Calculated properties

Crystal & System & Method & Remark & Ground-state Bader charge of N [e] & Bader atomic charge q(N) in the core-hole final state, hole charge counted [e] & Adsorbate Bader electron gain in the core-hole state (overstates charge transfer) & Spread of the N 1s initial-state shifts across like atoms (highest minus lowest) [eV] \\
\hline
bare β-Si3N4(0001) & N atom (bonded to 2 C and Si, and to Si of the surface; one of 2 alike) of intact adsorbed SiH(NMe2)3, coverage 0.67 per nm² & r2SCAN on r2SCAN+rVV10 geometries & the surface is metastable, as it has a lower form; at best metastable, as a reacted form is lower & -1.61 & -1.39 & 0.19 & 0.09 \\